Relaxed structures from a DFT study of atomic Ru adsorbed on Ru/Si-terminated CsCl-type RuSi(110) precovered with 14.4 Si per nm²

They can include metastable forms and reference structures, such as a clean host or a free molecule. Learned potentials proposed many of the starting structures, and made any amorphous part.

A slab (Ru33Si46), relaxed in rev-vdW-DF2 with the first 32 atoms held:
79
Lattice="10.1525 0 0 -3.3842 9.5719 0 0 0 22.5" pbc="T T F"
Ru 0.846 1.196 6
Si 3.384 1.196 6
Ru 5.922 1.196 6
Si 8.46 1.196 6
Si 0 3.59 6
Ru 2.538 3.59 6
Si 5.076 3.59 6
Ru 7.614 3.59 6
Ru -0.846 5.982 6
Si 1.692 5.982 6
Ru 4.23 5.982 6
Si 6.768 5.982 6
Si -1.692 8.375 6
Ru 0.846 8.375 6
Si 3.384 8.375 6
Ru 5.922 8.375 6
Si 0 0 8.072
Ru 2.538 0 8.072
Si 5.076 0 8.072
Ru 7.614 0 8.072
Ru -0.846 2.393 8.072
Si 1.692 2.393 8.072
Ru 4.23 2.393 8.072
Si 6.768 2.393 8.072
Si -1.692 4.786 8.072
Ru 0.846 4.786 8.072
Si 3.384 4.786 8.072
Ru 5.922 4.786 8.072
Ru -2.538 7.179 8.072
Si 0 7.179 8.072
Ru 2.538 7.179 8.072
Si 5.076 7.179 8.072
Si 3.41 1.234 10.144
Si -0.025 3.559 10.126
Ru 2.547 3.584 10.142
Ru 7.614 3.555 10.137
Ru -0.877 5.988 10.108
Si 1.661 5.952 10.139
Si 6.79 6.008 10.139
Ru 0.84 8.368 10.116
Ru 5.916 8.39 10.125
Ru 0.842 1.212 10.182
Ru 5.912 1.195 10.177
Si 8.45 1.158 10.193
Si 5.085 3.599 10.169
Ru 4.225 5.978 10.152
Si 3.372 8.33 10.163
Si -1.669 8.416 10.154
Ru 0.724 4.663 12.135
Si -1.68 4.761 12.134
Si 1.776 9.436 12.141
Si 0.027 0 12.223
Ru 2.673 0.061 12.191
Si 1.745 2.396 12.211
Si 6.761 2.4 12.214
Si 3.403 4.795 12.21
Ru 5.992 4.865 12.197
Ru 2.378 7.024 12.216
Si 5.12 7.142 12.153
Si -0.047 7.161 12.175
Ru -2.502 7.294 12.183
Ru 4.176 9.395 12.237
Ru 9.2 2.277 12.313
Ru 4.282 2.501 12.284
Si 4.476 0.899 14.22
Si 0.638 3.379 14.219
Si 7.431 5.765 14.268
Si -0.405 5.376 14.399
Si 6.706 0.275 14.543
Ru 2.357 1.808 14.471
Si 8.046 2.213 14.504
Si 6.194 3.813 14.493
Si 3.074 6.057 14.471
Si 1.007 7.276 14.471
Si 4.55 7.889 14.476
Si 6.983 8.059 14.505
Si 0.053 1.034 14.63
Si -0.881 8.95 14.614
Si 3.828 3.684 14.651

A slab (Ru33Si46), relaxed in rev-vdW-DF2 with the first 32 atoms held:
79
Lattice="10.1525 0 0 -3.3842 9.5719 0 0 0 22.5" pbc="T T F"
Ru 0.846 1.196 6
Si 3.384 1.196 6
Ru 5.922 1.196 6
Si 8.46 1.196 6
Si 0 3.59 6
Ru 2.538 3.59 6
Si 5.076 3.59 6
Ru 7.614 3.59 6
Ru -0.846 5.982 6
Si 1.692 5.982 6
Ru 4.23 5.982 6
Si 6.768 5.982 6
Si -1.692 8.375 6
Ru 0.846 8.375 6
Si 3.384 8.375 6
Ru 5.922 8.375 6
Si 0 0 8.072
Ru 2.538 0 8.072
Si 5.076 0 8.072
Ru 7.614 0 8.072
Ru -0.846 2.393 8.072
Si 1.692 2.393 8.072
Ru 4.23 2.393 8.072
Si 6.768 2.393 8.072
Si -1.692 4.786 8.072
Ru 0.846 4.786 8.072
Si 3.384 4.786 8.072
Ru 5.922 4.786 8.072
Ru -2.538 7.179 8.072
Si 0 7.179 8.072
Ru 2.538 7.179 8.072
Si 5.076 7.179 8.072
Si 3.414 1.236 10.109
Ru 5.917 1.192 10.15
Ru 2.516 3.592 10.127
Si 5.092 3.632 10.129
Si 1.665 5.944 10.129
Ru 4.227 5.997 10.115
Si 6.791 6.021 10.145
Si 3.366 8.347 10.148
Si -1.684 8.396 10.142
Ru 0.849 8.367 10.091
Ru 0.828 1.197 10.173
Si 8.456 1.167 10.232
Si -0.025 3.54 10.193
Ru 7.632 3.566 10.151
Ru -0.874 5.974 10.164
Ru 5.955 8.372 10.174
Ru 2.698 0.067 12.139
Si 6.691 2.451 12.147
Si 3.354 4.824 12.129
Ru 5.973 4.9 12.148
Si 0.006 7.175 12.077
Si 1.632 2.298 12.219
Ru 4.242 2.545 12.198
Si 8.438 4.775 12.236
Ru 2.397 7.048 12.176
Si 5.091 7.165 12.174
Ru 4.141 9.401 12.222
Si 1.722 9.532 12.192
Ru 0.746 4.61 12.255
Si -0.001 0.039 12.359
Ru 9.134 2.281 12.352
Ru -2.431 7.313 12.38
Si 3.777 1.165 14.237
Si -0.832 8.377 14.23
Ru 1.218 0.973 14.311
Si 1.623 3.39 14.409
Si 4.001 3.858 14.407
Si 3.316 6.224 14.384
Si 1.006 6.72 14.39
Si 6.203 0.33 14.487
Si 7.563 2.253 14.474
Si 6.298 4.24 14.504
Si -0.39 4.796 14.515
Si 4.476 8.247 14.455
Si 7.664 6.13 14.584
Si 6.859 8.363 14.753
Si -0.44 2.314 15.353
